First-principles data

crystal & symmetry & case & functional & remark & result \\
\hline
NaSr2RuO6 & P21/c & neutral Na-on-Sr antisite, 40-atom cell & HISS & - & calculated energy gap between occupied and unoccupied states 1.388 eV; net magnetic moment of the simulation cell (spin only) 3 Bohr magnetons; highest spin magnetic moment among all atomic sites 0.857 Bohr magnetons \\
pyrite-type MgTe$_2$ & - & (110)-oriented surface, thickness t = 9.9 Å & revTPSS & - & electron affinity (EA) 3.82 eV \\
Y2ScInN4 & Pmm2 & neutral Sc-on-Y antisite (site 1 of 2), 32-atom cell & DD-RSH-CAM & - & calculated largest eigenvalue gap in the neighborhood of the Fermi level 2.029 eV; calculated energy gap between occupied and unoccupied states 2.029 eV \\
ULiN$_2$ & #141 & point defect $\mathrm{B_{N}}$, 1/16 substitution & SevenNet-0 (machine-learned potential) & - & substitutional energy 4.29 eV \\
InTi$_4$CuSe$_8$ & #119 & point defect $\mathrm{Cu_{Se}}^{0}$ (next to 1 Cu and 3 Ti), 28-atom host supercell & WC & - & DOS within ~0.4 eV of E$_F$ 0.555 states/eV per atom; spin polarisation of the electronic states near the Fermi level 49.49 %; net magnetic moment of the simulation cell (spin only) 6.641 Bohr magnetons; highest spin magnetic moment among all atomic sites 0.908 Bohr magnetons \\
pyrite-type PbO$_2$ & - & (110)-oriented surface, thickness t = 5.7 Å & LDA & - & ionization potential 6.89 eV \\
BaBr$_2$F$_8$ & #82 & point defect $\mathrm{O_{F}}$ (site 2 of 4), 1/32 substitution & LDA & - & net magnetic moment of the simulation cell (spin only) 1 Bohr magnetons; highest spin magnetic moment among all atomic sites 0.452 Bohr magnetons \\
GaAgAu$_2$Ba & #119 & point defect $\mathrm{V_{Au}}^{0}$, 25 atoms per supercell, pure elements as reference & PBEsol & - & formation energy 0.60 eV \\
Zn$_3$CoMg$_2$ & #166 & point defect $\mathrm{Mg_{Zn}}^{0}$, 24-atom host supercell & r²SCAN & - & average outward relaxation of the first-neighbor shell around the defect 0.040 Å; max. displacement of host atoms 0.056 Å \\
SnSbSe$_3$ & #148 & - & PET-OMAD-S+D3(BJ) (machine-learned potential) & - & formation energy from the elements -0.22 eV/atom \\
pyrochlore iridate Ir$_2$Y$_2$O$_7$ & - & point defect $\mathrm{In_{Ir}}$, 1/8 substitution & r²SCAN & - & lattice parameter a 10.20 Å; average distance from the impurity site to the 6 nearest atoms 2.137 Å; atomic volume change ΔΩ/Ω$_0$ 1.387 % \\
AuCu8 & I4/mmm & (101) surface, 9.9 Å film & HSE06 & - & work function φ 4.26 eV \\
CoAgF$_4$ & #65 & (010)-oriented surface, thickness t = 3.6 Å & PBEsol+SOC & not the ground state & net magnetization 0.65 μ_B/atom \\
AlTa$_4$C$_3$ & #194 & - & r2SCAN+SOC & - & DOS within ~0.4 eV of E$_F$ 0.303 states/eV per atom \\
Al$_4$CdAs$_4$S & #8 & - & r²SCAN & - & direction-averaged hole mass m$_h$ (harmonic mean) 0.325 mₑ; median photon energy hν for optical transitions 5.005 eV \\
Ni$_2$HfSi$_2$ & #139 & point defect $\mathrm{Na_{Hf}}$, 1/5 substitution & r²SCAN & - & DOS within ~0.4 eV of E$_F$ 0.543 states/eV per atom \\